DFT results

When interstitial O at the (113) twin boundary of C54-TiSi2 (2.79 nm⁻² solute, setting a < b < c) is calculated with r²SCAN, the nearest-neighbour O–Si spacing (minimum) is 1.75 Å, the nearest-neighbour O–Ti spacing (minimum) is 1.99 Å, the Bader charge of the O solute is -1.51 e and the extra boundary-normal displacement of the grains compared with the clean boundary (positive = expansion) is 0.21 Å.